DFT results

Within r2SCAN, Si substituting for Co at the coincidence interface of Si-terminated CoSi2(111) with Ta-terminated WC-type TaN(0001) (Co-site antisite 1.0 Å from the interface, one per 0.86 nm², 7:12 cell match, 10.9° rotation, TaN strain -2.2% and -2.2%) (remark: not checked against measurements; an idealized interface, with no sites tried inside the TaN) is found to have a solute segregation energy, referenced to a substitutional site in bulk CoSi2 (negative values favour segregation) of 0.30 eV.
Within r2SCAN, a regular Ge-Ge bond near the Ge(001)/GeO2 interface (nitrided GeO2) (1.1 Å into the Ge from interface 2, at a site bonded to 3 Ge + 1 N) (remark: one site in one model; one charge is only metastable; the same calculation in HSE06 missed its lab check) is found to have a +2/0 CTL with respect to the VBM of Ge of -0.72 eV.
the SiH2Cl2 adsorbate on the Si termination of NiSi2(111) with an existing PF3 adlayer (1.7 PF3 nm⁻²) (supercell area of 1.15 nm²) was studied in r2SCAN+rVV10//rev-vdW-DF2 (remark: the same calculation in rev-vdW-DF2 missed its lab check on clean surfaces; an adsorbed state may be short-lived), where its adsorption energy, with more negative values meaning stronger binding equals -0.37 eV and its coverage-induced change in adsorption energy from the clean surface (positive if weaker) equals 0.00 eV.
heavily O-doped 4H-SiC (P6_3mc) with 2.78% substitution on the Si sublattice (1.3×10²¹ cm⁻³) (periodic dopant array (neutral), hexagonal site, first shell 4 C, lattice not relaxed for doping (undoped r2SCAN), Cs point group at the site, without SOC) was studied in HSE06 on r2SCAN geometries (remark: not checked against measurements; another form is close in energy, and other methods may prefer it), where its theoretical second-lowest minority-spin in-gap impurity band, mean energy above the VBM equals 3.06 eV, its theoretical lower band edge of the second-lowest minority-channel impurity band in the gap above E_V equals 2.78 eV, its theoretical second-lowest minority-spin in-gap impurity band, top above E_VBM equals 3.40 eV, its occupancy of the second-lowest minority-spin band of impurity states in the forbidden gap equals 0.0 %, its share of the second-lowest minority-spin impurity band in the gap residing on O equals 8 % and its projected weight on the oxygen dopant's neighbours of the second-lowest minority-spin impurity band in the band gap equals 38 %.
Within r2SCAN, the P_i defect in orthorhombic yttrium(III) fluoride (remark: this charge state isn't settled) is found to have a Q_Bader(P), q = -5 of -1.99 e.
Within HSE06, the Y_Al–N_O complex in α-aluminum(III) oxide (R-3c) (lowest-energy configuration for each charge state) (remark: the supercell may bias an open shell's anisotropy; not checked against measurements) is found to have a rate of change of formation energy with (001) in-plane biaxial tensile strain at charge 0 of -477 meV/%, a strain derivative of the defect formation energy for uniaxial stress along [100] (tensile strain positive), charge state 0, minimum over defect orientations of -173 meV/% and a strain derivative of the defect formation energy for uniaxial stress along [100] (tensile strain positive), charge state 0, maximum over defect orientations of -162 meV/%.
Within optB86b-vdW on r2SCAN geometries, the Mg_i defect in hafnium(IV) carbide (HfC) (Fm-3m) (remark: not checked against measurements) is found to have a Mg defect formation energy (reference: elemental bulk Mg) of 7.73 eV.
The band of the bend of OH bonded to Ga and In (mixed with the bend of OH bonded to two Zn; the 3rd highest in wavenumber of 4 such; one mode per cell) at the reacting site before the step O-H* + MoO2Cl2 → O-MoO2Cl* + HCl on amorphous InGaZnO4 with 6.9 OH per nm² (1.2 nm² cell) was studied in r2SCAN+rVV10 (remark: one small patch, and a learned potential made the glass), where its assigned motion's contribution to the vibrational band equals 79 %.
Within PBEsol, C diffusion along the coincidence interface of Cu(001) with TiN(001) (matched at 13:9 surface cells, rotated by 33.7°, TiN strained by 1.5% and 1.5%) (remark: the same calculation in r2SCAN missed its lab check; an idealized interface) is found to have an activation energy Q for diffusion parallel to [110], incl. any defect formation of 1.19 eV, an activation energy Q for diffusion parallel to [-110], incl. any defect formation of 1.19 eV, an activation energy in the easiest direction minus the bulk value of 0.00 eV and an activation energy in the easiest direction minus the bulk value, plus the segregation energy of -1.27 eV.
Within r2SCAN+rVV10 + harmonic transition-state theory on rescaled r2SCAN geometries and vibrations, He migration by the interstitial mechanism in IrO2 (P42/mnm) (in the fastest direction, along [001], under 1 bar of He, as if the solution stayed dilute and no compound formed) (remark: not checked against measurements; rough, as the barrier is comparable to kT) is found to have a base-10 logarithm of the permeability in atoms per meter per second at 100 °C of -13.1, a base-10 logarithm of the permeability in atoms per meter per second at 400 °C of -0.3 and a base-10 logarithm of the permeability in atoms per meter per second at 800 °C of 5.7.
Nb migration by the vacancy mechanism in RhSi (Pnma) (on Rh's site, paired with a vacancy of Rh, axes b < a < c) was studied in PBEsol on r2SCAN geometries (remark: not checked against measurements; may not be converged with the cell's size), where its vacancy–solute binding energy, positive for attraction equals 0.35 eV.
the gas-phase dissociative ionization e⁻ + SbMe2(OiPr) → SbMe2⁺ + OiPr + 2 e⁻ was studied in PBE0-D3(BJ)//ωB97X-D3(BJ) (remark: not checked against measurements), where its thermochemical threshold at 0 K equals 10.39 eV.